Computed values

[r²SCAN] Ba2LuSbO6 (space group Fm-3m): mean Bader charge on barium atoms = 1.58 e, mean Bader charge on lutetium atoms = 2.19 e, mean Bader charge on antimony atoms = 3.05 e, mean Bader charge on oxygen atoms = -1.40 e
[r²SCAN] wurtzite-derived Mg₂PN₃: mean Bader charge on magnesium atoms = 1.71 e, mean Bader charge on phosphorus atoms = 3.56 e, mean Bader charge on nitrogen atoms = -2.33 e
[r²SCAN+rVV10] Rb3KU2Se6 (space group C2/m): mean Bader charge on rubidium atoms = 0.79 e, mean Bader charge on potassium atoms = 0.79 e, mean Bader charge on uranium atoms = 1.99 e, mean Bader charge on selenium atoms = -1.19 e
[r²SCAN] CaLa₄Cu₆S₁₀ (space group P1̄): mean Bader charge on calcium atoms = 1.47 e, mean Bader charge on lanthanum atoms = 1.89 e, mean Bader charge on copper atoms = 0.46 e, mean Bader charge on sulfur atoms = -1.18 e